With HSE06, we obtain for SnGe2Si4C3 (space group Cm) an electronic density of states near the Fermi level (within about 0.4 eV) of 0.113 states/eV per atom.

With SG4, we obtain for a Sn_Zr^{0} center (15-fold site) in Zr5AlSn2 (space group #15) (32-atom cell) an electronic density of states near the Fermi level (within about 0.4 eV) of 0.855 states/eV per atom.

With HSE12, we obtain for a V_Zn^{0} center in Pd8Zn2P (space group #123) (44-atom cell) an electronic density of states near the Fermi level (within about 0.4 eV) of 0.352 states/eV per atom.

With r2SCAN-L, we obtain for an Ag_Cu center in L21 TiCu2Al (1 in 16) an electronic density of states near the Fermi level (within about 0.4 eV) of 0.450 states/eV per atom.

Calculations on a Ni_Co center in TiCoPdGa (space group #216) (1 in 8) with r2SCAN yield an electronic density of states near the Fermi level (within about 0.4 eV) of 0.416 states/eV per atom, a spin polarisation near the Fermi level of 28.40 %, a net magnetic moment of the simulation cell (spin only) of 12.1 μB and a largest single-site spin moment (m_max) of 1.643 μB.

With r2SCAN, we obtain for a V_Ag^{0} center in Pd4Ag (space group #166) (35-atom cell) an electronic density of states near the Fermi level (within about 0.4 eV) of 1.422 states/eV per atom.

Calculations on a V_Fe^{0} center (4-fold site) in Fe5Al3B2 (space group #127) (40-atom cell) with r2SCAN (remark: doubtful) yield an electronic density of states near the Fermi level (within about 0.4 eV) of 0.545 states/eV per atom, a spin polarisation near the Fermi level of -41.50 %, a net magnetic moment of the simulation cell (spin only) of 24.68 μB and a largest single-site spin moment (m_max) of 1.808 μB.

Calculations on a Bi_Nb center in NbPt2 (space group #71) (1 in 9) with r2SCAN yield an electronic density of states near the Fermi level (within about 0.4 eV) of 0.564 states/eV per atom.

With TPSS, we obtain for a Rh_Al^{0} center (site 5 of 6) in Ir3RhAl6 (space group #156) (30-atom cell) an electronic density of states near the Fermi level (within about 0.4 eV) of 0.483 states/eV per atom.

With PBEsol, we obtain for Ta2VRh3Ni6 (space group #12) an electronic density of states near the Fermi level (within about 0.4 eV) of 0.649 states/eV per atom, a spin polarisation near the Fermi level of 12.02 %, a Hill-averaged shear modulus G_H of 125.9 GPa, a Hill-averaged Young's modulus of 324.7 GPa, an ω_max(Γ) of the simulation cell of 266.3 cm⁻¹ and a largest single-site spin moment (m_max) of 0.290 μB.

Calculations on Fe5Co2Pd2Ni (space group P4/mmm) with HISS (remark: doubtful: the cell isn't fully relaxed) yield an electronic density of states near the Fermi level (within about 0.4 eV) of 0.380 states/eV per atom, a spin polarisation near the Fermi level of -40.27 % and a largest single-site spin moment (m_max) of 3.656 μB.

Calculations on La2Zn3Ga2 (space group #12) with HSE06 yield an electronic density of states near the Fermi level (within about 0.4 eV) of 0.463 states/eV per atom.

Calculations on a Li_Cu center (next to 4 Co and 8 Cu) in Co3AgCu3 (space group #107) (1 in 15) with PBEsol yield an electronic density of states near the Fermi level (within about 0.4 eV) of 0.799 states/eV per atom, a spin polarisation near the Fermi level of -58.02 %, a net magnetic moment of the simulation cell (spin only) of 24.02 μB and a largest single-site spin moment (m_max) of 1.669 μB.

Calculations on Co5IrPd6 (space group #8) (close pair) with r2SCAN yield an electronic density of states near the Fermi level (within about 0.4 eV) of 0.849 states/eV per atom, a spin polarisation near the Fermi level of -54.24 %, a largest single-site spin moment (m_max) of 2.205 μB and a pair interaction energy (negative = attractive) of 0.051 eV.

Calculations on alpha-NbPd3 with HSE06 yield an electronic density of states near the Fermi level (within about 0.4 eV) of 0.356 states/eV per atom.

Calculations on Sb substituting for Se (3-fold site) in V2Se3 (space group P21/m) (1 in 18) with LDA yield an electronic density of states near the Fermi level (within about 0.4 eV) of 0.783 states/eV per atom.

With r2SCAN+rVV10, we obtain for Hf3Ta2NbC6 (space group P-1) an electronic density of states near the Fermi level (within about 0.4 eV) of 0.260 states/eV per atom.

With SCAN+rVV10, we obtain for Al substituting for Si (next to 6 Ni and 2 Si) in Ni4GeSi3 (space group Cmc21) (16.7% Al) an electronic density of states near the Fermi level (within about 0.4 eV) of 0.258 states/eV per atom.

With PBEsol, we obtain for a V_P^{0} center (site 3 of 5) in Mo8P5 (space group #6) (26-atom cell) an electronic density of states near the Fermi level (within about 0.4 eV) of 0.654 states/eV per atom.

With HSE06, we obtain for a neutral O interstitial in Ga6N2PAs3 (space group P1) (24-atom cell) an electronic density of states near the Fermi level (within about 0.4 eV) of 0.029 states/eV per atom.

Calculations on a Hf_La center (site 1 of 2) in LaZnSn (space group #194) (1 in 12) with PBEsol yield an electronic density of states near the Fermi level (within about 0.4 eV) of 0.321 states/eV per atom.

Calculations on a P_As center in MgPd7As2Te2 (space group #139) (1 in 4) with r2SCAN+SOC yield an electronic density of states near the Fermi level (within about 0.4 eV) of 0.393 states/eV per atom.

Calculations on Ta2IrGa3 (space group #194) with HSE06 yield an electronic density of states near the Fermi level (within about 0.4 eV) of 0.399 states/eV per atom.

With r2SCAN+D3(BJ)-ATM, we obtain for Hf2PtSi2 (space group P4/mbm) an electronic density of states near the Fermi level (within about 0.4 eV) of 0.343 states/eV per atom.

With HISS, we obtain for Sc4SiAsS2 (space group P2/m) an electronic density of states near the Fermi level (within about 0.4 eV) of 0.206 states/eV per atom.

Calculations on a V_Rh^{0} center (site 1 of 2) in IrRh4Al5 (space group #123) (40-atom cell) with HSE06 yield an electronic density of states near the Fermi level (within about 0.4 eV) of 0.185 states/eV per atom.

Calculations on Fe substituting for Ti (site 2 of 2) in D024 TiPd3 (space group P63/mmc) (1 in 12) with r2SCAN yield an electronic density of states near the Fermi level (within about 0.4 eV) of 0.318 states/eV per atom, a spin polarisation near the Fermi level of -13.33 %, a net magnetic moment of the simulation cell (spin only) of 4.398 μB and a largest single-site spin moment (m_max) of 3.607 μB.

With r2SCAN+rVV10, we obtain for an As_S center in palladium sulfide (PdS) (space group #164) (under +2% of biaxial strain in the (0001) plane, 1 in 18) an electronic density of states near the Fermi level (within about 0.4 eV) of 0.551 states/eV per atom.

Calculations on Sc6As2Te3Se (space group #12) with r2SCAN yield an electronic density of states near the Fermi level (within about 0.4 eV) of 0.503 states/eV per atom.

Calculations on nickel selenide (NiSe) (space group #164) with rVV10 yield an electronic density of states near the Fermi level (within about 0.4 eV) of 0.918 states/eV per atom.

Calculations on S substituting for C in Ta4NbC4 (space group I4/m) (1 in 16) with r2SCAN+rVV10 yield an electronic density of states near the Fermi level (within about 0.4 eV) of 0.333 states/eV per atom.

Calculations on a neutral H interstitial in RhPd8 (space group I4/mmm) (27-atom cell) with r2SCAN yield an electronic density of states near the Fermi level (within about 0.4 eV) of 1.651 states/eV per atom.